- Co2Rh4Ni5 [P-1]: DFT-HSE06 (remark: doubtful: it includes the strain energy of another functional's geometry) enthalpy of formation -0.11 eV/atom
- SrZn$_2$In [R3m]: DFT-r2SCAN enthalpy of formation -0.30 eV/atom
- Cd$_2$HgS$_2$Se [Imm2]: r²SCAN+D3(BJ) enthalpy of formation -0.62 eV/atom
- Bi2Al4O9 [Pbam]: WC (remark: doubtful: it includes the strain energy of another functional's geometry) enthalpy of formation -2.47 eV/atom
- WCr [Imma]: DFT-HSE06 (remark: doubtful: it includes the strain energy of another functional's geometry) enthalpy of formation 0.55 eV/atom
- ZrPtZn [P-62m]: DFT-r2SCAN enthalpy of formation -0.90 eV/atom
- MnPt4Co4 [I4/mmm]: DFT-HSE06 (remark: doubtful: it includes the strain energy of another functional's geometry) enthalpy of formation -0.34 eV/atom
- Sb$_2$AsTeS [C2/m]: HSE06+D3(BJ) (remark: doubtful: it includes the strain energy of another functional's geometry) enthalpy of formation -0.13 eV/atom
- YAgSe$_2$ [P2$_1$2$_1$2$_1$]: DFT-r2SCAN enthalpy of formation -1.43 eV/atom
- Mg$_2$Y$_3$Sc [P4/mmm]: DFT-PBEsol enthalpy of formation -0.04 eV/atom
- HfNb$_3$Ag$_4$Ge$_8$ [I4mm]: DFT-PBEsol enthalpy of formation -0.26 eV/atom
- Ti$_2$CoCu$_3$Al$_2$ [Pm]: PET-OMat-S (machine-learned potential) enthalpy of formation -0.20 eV/atom